| Compound | Functional | Work of separation (WoS) [J/m2] | Shortest nearest-neighbour distance across the interface [Å] | Interfacial dipole [eV] |
|---|---|---|---|---|
| CaS(100) on La2Si2O7(001) | r2SCAN+rVV10 | 0.809 | 2.24 | -0.0239 |